Computed values

According to DFT-HSE06, a substitutional Sb impurity at the N site in wurtzite AlN [P6_3mc, No. 186] (charge +1, spin 1/2, about C3v symmetry, nucleus: Al with 4 N at 1.87 to 2.12 Å, 1 Sb at 2.55 Å and 3 Al at 2.61 Å, 2.55 Å from the atom with the most spin) (remark: the isotropic part lacks core polarization) has an a_iso(²⁷Al) of -27.8 MHz and a b(²⁷Al) = (A_∥ − A_iso)/2 of 8.72 MHz.

At the PBEsol on HSE06 geometries level, the La–C complex (La_Al–C_O) in α-Al2O3 [R-3c, No. 167] (charge -1, spin 1/2, about C1 symmetry, nucleus: Al with 5 O at 1.84 to 2.07 Å and 1 C at 1.91 Å, 1.91 Å from the atom with the most spin) (remark: the isotropic part lacks core polarization) shows an a_iso(²⁷Al) of -35.5 MHz and a b(²⁷Al) = (A_∥ − A_iso)/2 of 2.24 MHz.